{"formula": "HgCsBrICl", "sg": "P21/m", "xc": "r²SCAN+D4", "remark": "doubtful: it includes the strain energy of another functional's geometry", "formation energy [eV/atom]": -1.3}
{"formula": "Ag4AuSnBiSb", "sg": "I212121", "xc": "PET-MAD-S 1.6 (machine-learned potential)", "formation energy [eV/atom]": 0.1}
{"formula": "Ga3Rh2IrFe3Ti2Hf", "sg": "Cm", "xc": "DFT (LDA)", "remark": "doubtful: it includes the strain energy of another functional's geometry", "formation energy [eV/atom]": -0.7}
{"formula": "Ga3CoLa3Ge2", "sg": "P-62m", "xc": "DFT-PBEsol", "formation energy [eV/atom]": -0.7}
{"formula": "SbSeO", "sg": "C2", "xc": "HSE06+D3(BJ)", "remark": "doubtful: it includes the strain energy of another functional's geometry", "formation energy [eV/atom]": -0.7}
{"formula": "Ga2GeSe", "sg": "I-42d", "xc": "DFT-PBEsol", "formation energy [eV/atom]": -0.3}
{"formula": "Sc9Bi3CN2", "sg": "P-3m1", "xc": "DFT-PBEsol", "formation energy [eV/atom]": -1.0}
{"formula": "Bi6O8ICl", "sg": "I4/mmm", "xc": "DFT-HSE06", "formation energy [eV/atom]": -1.2}